DFT results

Task: estimate the optB88-vdW result for the (001) facet of monoclinic AlCrMnSb [P2₁] (thickness t = 9.9 Å) (remark: doubtful: it includes the strain energy of another functional's geometry).
Answer: surface formation energy 1.0 J m⁻²

Q: What does GGA-PBEsol give for the (101) facet of tetragonal BiCe₂O₂ [I4/mmm] (thickness t = 3.8 Å)?
A: The magnetic moment per atom is 0.2 μ_B/atom.

Task: estimate the r²SCAN result for a neutral Si vacancy (next to 1 Ge and 3 Sn) in Si4Ge3Sn [P3m1] (32-atom cell).
Answer: density of states within about 0.4 eV of the Fermi energy 0.143 states/eV per atom

Task: estimate the GGA-PBEsol result for the (111) surface of W [Im-3m] (5.5 Å film).
Answer: density of states within about 0.2 eV of the Fermi energy 0.851 states/eV per atom